With transition-state theory on optB88-vdW//r2SCAN+rVV10, we obtain for the reaction O-H* + Ru(dmpd)2 → O-Ru(dmpd)* + Hdmpd (Ru(dmpd)2 = bis(2,4-dimethylpentadienyl)ruthenium) on methylated amorphous SiO2 (a model of SiOCH), with 2.8 Si-CH3 and 1.4 OH per nm² (1.45 nm² cell, gas at 10 Pa) (remark: not checked against measurements; one patch of a glass that a learned potential made; the slab may have a lower form) an Arrhenius activation energy of the gaseous product's desorption step, 250 °C of 1.51 eV and a lg(k$_{des}$/s⁻¹) for gaseous product desorption, T = 250 °C of 5.3.